Computed values

According to r2SCAN, of the electrons alone, at long wavelengths, AlBN2 in I-42d, No. 122 has a birefringence of 0.016 and a refractive index of 2.124.
According to r2SCAN+rVV10, BaNi2 in P2_1/m, No. 11 has a net magnetic moment of 0.4 μB/atom.